DFT results

compound	space group	theory	magnetization M [μ_B/atom]
Ag1 In1 Se4 Si1	I-4, No. 82	r2SCAN+rVV10	0.0